First-principles data

1. CsIrO₂ (R3̄m, rhombohedral): r2SCAN+rVV10 V/N 14.8 A^3/atom
2. PdGa2S4 (P21/c): r2SCAN+rVV10 ΔE_f -0.69 eV atom⁻¹
3. Ba₂BeAs₂ (Cmce, orthorhombic): r2SCAN calculated min. direct gap 1.14 eV
4. MnFe₂O₂F₄ (P4₂/mnm, tetragonal), transition: Néel: r2SCAN+U fit to orders Néel temperature in the mean-field approximation from a fit to the energies of magnetic configurations 602 K, Weiss temperature θ from a fit to spin-configuration energies -711 K, width of the magnon spectrum from mapping the energies of magnetic orders onto a spin model 71 meV, magnon velocity v_m by energy-mapping analysis 18.6 km s⁻¹